Computed values

Q: What does r²SCAN ΔSCF on r²SCAN+rVV10 geometries give for a Cl atom (bonded to Al; accepting an H bond from O) of intact adsorbed AlMeCl2 on amorphous HfO2 with 6.7 OH per nm² (coverage 0.84 per nm²) (remark: not checked against measurements; one small patch, and a learned potential made the glass; partly dissociated, with a bond stretched by over 18%)?
A: The core-level Cl 2p3/2 binding-energy shift (relative to Cl bonded to Al in gaseous AlMeCl2) is -2.90 eV, the initial-state part of the Cl 2p3/2 shift (relative to Cl bonded to Al in gaseous AlMeCl2) is -1.60 eV and the final-state (screening) part of the Cl 2p3/2 shift (relative to Cl bonded to Al in gaseous AlMeCl2) is -1.30 eV.

Q: What does r²SCAN ΔSCF on r²SCAN+rVV10 geometries give for a Cl atom (bonded to Si; one of 5 alike) of intact adsorbed Si2Cl6 on (0001) face of beta-Si₃N₄ bearing 6.0 OH and 6.0 NH species per square nanometre (coverage 0.67 per nm²) (remark: not checked against measurements; the surface is metastable, as it has a lower form; partly dissociated, with a bond stretched by over 18%; a bond of the surface opens)?
A: The chemical shift ΔEb of the chlorine 2p3/2 binding energy relative to chlorine bonded to silicon in Si₂Cl₆ vapour is -1.19 eV, the initial-state contribution to the Cl 2p3/2 core-level shift relative to Cl bonded to Si in gas-phase Si₂Cl₆ is -0.38 eV and the final-state effect on the Cl 2p3/2 core-electron binding energy shift from Cl bonded to Si in gaseous Si₂Cl₆ is -0.81 eV.